Computed values

h-TiAl2, -3% equibiaxial strain in (100); MS-B86bl; near-Fermi-level density of states (DOS, window half-width ≈ 0.2 eV): 0.440 states/eV per atom; strain energy per atom: 23.18 meV atom⁻¹; average of the two in-plane principal stresses (tension taken as positive): -7.715 GPa
Cd4Bi in P-3m1; BEEF-vdW; near-Fermi-level density of states (DOS, window half-width ≈ 0.2 eV): 0.419 states/eV per atom
Sn2TaSe4Te2 in C2/m, +1% (001) biaxial strain, out-of-plane dimension fixed; HSE06+D3(BJ); near-Fermi-level density of states (DOS, window half-width ≈ 0.2 eV): 0.208 states/eV per atom; strain energy per atom: 1.451 meV atom⁻¹; average of the two in-plane principal stresses (tension taken as positive): 0.848 GPa
YPd2Ge2 in I4/mmm; r2SCAN+rVV10; near-Fermi-level density of states (DOS, window half-width ≈ 0.2 eV): 0.486 states/eV per atom
ordered MoGe0.5Si1.5 in Amm2; DFT-PBEsol; near-Fermi-level density of states (DOS, window half-width ≈ 0.2 eV): 0.097 states/eV per atom; Voigt–Reuss–Hill shear modulus: 179.8 GPa; Hill Young's modulus EH: 419.3 GPa; direction-averaged ωp: 2.345 eV; (ρλ)_avg over directions: 53.43 10⁻¹⁶ Ω m²; Poisson's ratio (Hill): 0.166
AlB2-type NbB2 in P6/mmm, shear strain of +3.6% between the [11-20] and [0001] directions; r2SCAN+D3(BJ)+SOC; near-Fermi-level density of states (DOS, window half-width ≈ 0.2 eV): 0.320 states/eV per atom; Fermi-surface average of vF: 8.616 10⁵ m/s; strain energy per atom: 9.023 meV atom⁻¹; τ: 8.665 GPa
Ti2Ru3AgAl2 in I-4m2; DFT-PBEsol; near-Fermi-level density of states (DOS, window half-width ≈ 0.2 eV): 0.409 states/eV per atom; Voigt–Reuss–Hill shear modulus: 85.96 GPa; Hill Young's modulus EH: 225.9 GPa; stiffness matrix element C11: 329.9 GPa; stiffness matrix element C12: 123.6 GPa; stiffness matrix element C13: 161.4 GPa
Nb2Ni3Co in R-3m; DFT-PBEsol; near-Fermi-level density of states (DOS, window half-width ≈ 0.2 eV): 1.548 states/eV per atom; Voigt–Reuss–Hill shear modulus: 105.7 GPa; Hill Young's modulus EH: 276.6 GPa; stiffness matrix element C11: 382.4 GPa; stiffness matrix element C12: 186.8 GPa; stiffness matrix element C13: 154.9 GPa
LaNi4Al in Cmmm; DFT (LDA); near-Fermi-level density of states (DOS, window half-width ≈ 0.2 eV): 0.428 states/eV per atom
Heusler MnPd2In, -0.75% equibiaxial strain in (001); WC; near-Fermi-level density of states (DOS, window half-width ≈ 0.2 eV): 0.484 states/eV per atom; Fermi-surface average of vF: 6.973 10⁵ m/s; spin polarization near EF: -22.16 %; largest local magnetic moment (spin contribution): 3.967 Bohr magnetons [experiment: unstrained MnPd2In (cubic, Fm-3m): ordered moment 4.3 μB (for Mn, 4.2 K)]
Co2AgSn4 in R-3m; r2SCAN-L; near-Fermi-level density of states (DOS, window half-width ≈ 0.2 eV): 0.558 states/eV per atom
TaAu3 in P4/mmm; r2SCAN+rVV10; near-Fermi-level density of states (DOS, window half-width ≈ 0.2 eV): 0.507 states/eV per atom; Fermi-surface average of vF: 6.877 10⁵ m/s
BaPdCdGa in R3m, uniaxially strained by -1% along [0001]; r2SCAN+SOC; near-Fermi-level density of states (DOS, window half-width ≈ 0.2 eV): 0.576 states/eV per atom; Fermi-surface average of vF: 5.018 10⁵ m/s; strain energy per atom: 0.380 meV atom⁻¹; uniaxial stress (+ tensile, − compressive): -0.417 GPa
Ta2ZnAl in Amm2, +3% equibiaxial strain in (001); r2SCAN+SOC; near-Fermi-level density of states (DOS, window half-width ≈ 0.2 eV): 0.433 states/eV per atom; Fermi-surface average of vF: 3.963 10⁵ m/s; strain energy per atom: 29.39 meV atom⁻¹; average of the two in-plane principal stresses (tension taken as positive): 9.364 GPa
TiSnS3Se in Pm; MS0; near-Fermi-level density of states (DOS, window half-width ≈ 0.2 eV): 0.126 states/eV per atom
MgPtH4 in Immm; DFT-HSE06; near-Fermi-level density of states (DOS, window half-width ≈ 0.2 eV): 0.037 states/eV per atom